Simulation summary

Co3PdNi2 [P4/mmm], (110) surface plane, film 7.1 angstroms in thickness | r2SCAN | work function φ 4.64 eV